Calculated properties

Crystal; Theory; Remark; Em of the Ru interstitial/interstitialcy along [001] [eV]; Em of the Ru interstitial/interstitialcy along [1-30] [eV]
in-plane Ru diffusion in the Σ5 (310)/[001] symmetric tilt GB of BCC Mo; DFT-PBEsol; the same calculation in r2SCAN missed its lab check; 0.80; 0.80